LAK run on N-for-O substitution in the TiN(001)/a-HfO2/TiN(001) stack (excess O: 5.2 nm⁻²), in the a-HfO2 dielectric, 9.5 Å from the terminating plane of the electrode at interface 1, first shell of 4 Hf, density per area 8.6×10¹³ cm⁻² (remark: one site in one model; includes a wider rearrangement of the stack; not checked against measurements) finished: defect formation energy for electrons exchanged with the electrode Fermi level, with respect to N2 and O2 molecules = 4.50 eV
DFT-HSE06 run on Cl on O's site in a stack of monoclinic ZrO2(010) between TiN(001) electrodes with 5.5 more O per nm², interface #1, 2.1 Å from the electrode's outermost atomic layer, first shell of 1 Ti and 2 Zr, 9.2×10¹³/cm² (remark: one site in one model; not checked against measurements) finished: defect formation energy for electrons exchanged with the electrode Fermi level, with respect to Cl2 and O2 molecules = 3.03 eV